hybrid DFT (HSE06) gives monoclinic ordered Lu2Te0.5S2.5 (space group Pm) a computed electronic band gap of 1.38 eV.

hybrid DFT (HSE06) gives monoclinic Ta-Cr-Ir compound TaCrIr10 (space group C2/m) a computed electronic band gap of 0.00 eV.

N12-SX gives orthorhombic Br2O4Sr (space group Ccce) a computed electronic band gap of 3.60 eV.

r2SCAN+D3(BJ)-ATM gives argutite (GeO2) a computed electronic band gap of 2.54 eV. As measured, GeO2 (P42/mnm) has a band gap of 4.68 eV (rutile).

DFT (r2SCAN) gives monoclinic Mn6SSe4Te (space group Cm) a computed electronic band gap of 0.61 eV.

PBEsol+U gives rhombohedral As2BiH3Sr3Zn3 (space group R3) (P = 5 GPa) a computed electronic band gap of 1.00 eV.

hybrid DFT (HSE06) predicts that orthorhombic V-Au compound VAu2 (space group Cmcm) has a computed electronic band gap of 0.00 eV.

DFT-PBEsol gives Ca4SnPbTe6 (space group C2/m) a computed electronic band gap of 1.32 eV.

hybrid DFT (HSE06) predicts that orthorhombic calcium oxide (CaO2) (space group Immm) ((100) plane strained biaxially by -1.5%) has a computed electronic band gap of 4.10 eV.

hybrid DFT (HSE06) gives monoclinic Ga2SSeTe (space group Cc) a computed electronic band gap of 2.50 eV.

hybrid DFT (HSE06) gives monoclinic ordered Al0.5Ga0.5P0.5Sb0.5 (space group Cc) a computed electronic band gap of 1.78 eV.

TASK predicts that monoclinic CdGaInSe2Te2 (space group C2) (-1.2% strain applied along the [001] axis) has a computed electronic band gap of 2.07 eV.